First-principles data

r²SCAN run on low-density amorphous structure of InGaZnO4 at 5.24 grams per cubic centimetre, Ga atom (bonded to 4 O; 3.79 Å from the defect) at interstitial H (charge -1; as a hydroxyl; nearest metals Zn at 2.5 Å, In at 2.7 Å, In at 2.7 Å, Zn at 3.1 Å and In at 3.3 Å) (remark: not checked against measurements; a learned potential made the glass; it may ionize in a larger cell; metals trap two of the electrons, and in HSE06 such forms are almost never as stable as charge +1; includes a lasting rearrangement of the glass; without the cell's charged background, about 0.2 eV higher per unit of positive charge; with the core hole its sign may differ) finished: initial-state Ga 1s core-level binding energy shift relative to the Ga average in the defect-free film = 0.21 eV, initial-state Ga 1s core-level binding energy shift relative to the same atom in the defect-free structure = 0.14 eV